DFT results

According to rev-vdW-DF2, CH3CH(CH3)OH on CH3/Ru(0001) at a precoverage of 5.9 CH3/nm² (simulation cell of 1.02 nm² in the surface plane) has a shortest O–Ru bond length between adsorbate and surface of 2.37 Å, a maximum C–C bond distance in the adsorbate of 1.52 Å and a C–O bond distance in the adsorbate of 1.46 Å.